compound	symmetry	functional	result
Pd2AgSn	Fm-3m	r²SCAN	average net Bader charge per Pd atom -0.37 e; average net Bader charge per Ag atom 0.07 e; average net Bader charge per Sn atom 0.67 e
Co(SO4)2	P1	r2SCAN+U	average net Bader charge per Co atom 1.87 e; average net Bader charge per S atom 4.10 e; average net Bader charge per O atom -1.26 e